DFT results

Compound  Case  Method  Remark  Ionization potential [eV]
BiNbS2Se2  sheet, +4.5% biaxial strain in its plane  DFT (PBEsol)  doubtful  5.8
SnS  sheet  DFT-LDA  -  4.6
ordered W0.5Mo0.5Se2  sheet, +3% in-plane biaxial strain  PBE0@PBE  -  5.9
SnO  sheet  r2SCAN meta-GGA  -  5.8
BiSbSe3  sheet, +3% in-plane biaxial strain  HSEsol  -  6.2
Pb3GeSSe2Te  sheet, +1.5% uniaxial strain along the shortest lattice vector, other dimensions fixed  DFT (PBE)  doubtful  4.6
Bi2Ga2As3Br3  sheet  r2SCAN+rVV10  doubtful  5.9
WSSe  sheet, uniaxial strain εxx = +2%, x ∥ shortest lattice vector  HSE06@PBE  -  5.6